DFT results

crystal, space group, functional, remark, energy of mixing from Ag2BiF8 and Cu2BiF8 in the C2/m structure [meV/atom]
CuAgBiF8, Cm, SCAN+rVV10, doubtful: it includes the strain energy of another functional's geometry, 14.87